DFT results

r²SCAN+rVV10 with HSE06 band edges predicts that an A15 Nb3Te(100)/tetragonal zinc germanium phosphide (100) Schottky contact (remark: this method failed a lab check: a barrier's change between two metals on one substrate) has a Schottky barrier height for electrons of 0.888 eV and a Schottky barrier height for holes of 0.979 eV.

r²SCAN+rVV10 with HSE06 band edges gives a face-centered cubic palladium(111)/hexagonal Al5C3N(0001) Schottky contact, coincidence cell 2 (remark: this method failed a lab check: a barrier's change between two metals on one substrate) a Schottky barrier height for electrons of 1.11 eV and a Schottky barrier height for holes of 1.19 eV.

r²SCAN+rVV10 with HSE06 band edges predicts that a 3C-Ag(111)/orthorhombic GeAsSe(001) Schottky contact (remark: this method failed a lab check: a barrier's change between two metals on one substrate) has a Schottky barrier height for electrons of 0.541 eV and a Schottky barrier height for holes of 1.74 eV.

r²SCAN+rVV10 with HSE06 band edges predicts that Rh(111) on Al2O3(11−20) (corundum structure) has a Schottky barrier height for electrons of 4.01 eV.